Simulation summary

When the As_N–Ca_Ga pair in wurtzite gallium mononitride [P6₃mc] (charge 0, spin 1/2, about C3v symmetry, nucleus: Ga with 4 N at 1.94 to 1.95 Å, 4.52 Å from the atom with the most spin, mean of 6 alike) is calculated with r2SCAN on HSE06 geometries, the quadrupole coupling eQVzz/h of ⁶⁹Ga is 3.24 MHz and the net spin on the atom (in its Voronoi cell) is 0.002 electrons.